Simulation summary

Q: What does MS0 give for Ba2Au5Sb2As (P-4m2) (remark: doubtful: it includes the strain energy of another functional's geometry)?
A: The energy of mixing from Ba2Au5As3 and Ba2Au5Sb3 in the P-4m2 structure is -41.74 meV/atom.